DFT results

RbPtPaSe3 (Cmcm)
functional: r²SCAN+rVV10
a-axis electron effective mass: 4.5 m_0